DFT results

Crystal  Symmetry  Case  Method  Remark  Result
GaAs  F4̄3m  H_i at the As core of the vacancy-type Frank partial, Burgers vector b = 1/3⟨111⟩, dislocation line ∥ ⟨110⟩, stacking fault plane (111), most stable core found, defect spacing along the line 16.0 Å  dielectric-dependent r2SCAN hybrid on r2SCAN geometries  the same calculation in r2SCAN missed its lab check in Si; the clean core has a lower form, which was corrected for; includes the potential of a charged line, which depends on the cell  binding energy to the dislocation in charge state +1 (positive = attractive) 1.44 eV
GaN  P6₃mc  Ca substituting for Ga at an a-type threading edge dislocation (TED), Burgers vector 1/3⟨11-20⟩, line along [0001], glide plane (1-100), core structure: 8 ring, one defect per 10.4 Å of line  r2SCAN  this method missed its lab check in Si; the clean core has a lower form, which was corrected for; the core shifts or is rebuilt, so it depends on the defects' spacing  binding energy to the dislocation in charge state -1 (positive = attractive) 3.01 eV; binding energy to the dislocation in charge state 0 (positive = attractive) 3.57 eV
Si  Fd3̄m  Cd_Si at the 90° Shockley partial, Burgers vector 1/6⟨112⟩, line along ⟨110⟩, glide plane (111), core structure: glide set, with the single-period reconstruction, one defect per 15.4 Å of line  r2SCAN  this method missed its lab check  binding energy to the dislocation (positive = attractive) at a Fermi level 0.08 eV above the VBM 1.38 eV; binding energy to the dislocation (positive = attractive) at a Fermi level 0.59 eV above the VBM 1.09 eV
Ge  Fd3̄m  Lomer edge dislocation with an Pd interstitial, Burgers vector 1/2⟨110⟩, line along ⟨110⟩, glide plane (001), core structure: 5/7 ring, one defect per 16.1 Å of line  HSE06 on r2SCAN geometries  the same calculation in r2SCAN missed its lab check in Si; an electronic state is unsure; the crystal between the cell's cores is strongly sheared  binding energy to the dislocation in charge state 0 (positive = attractive) 1.00 eV